Simulation summary

Task: estimate the SevenNet-0 (machine-learned potential) result for MnBi2SnO6 (Cm).
Answer: mean atomic volume 15 A^3/atom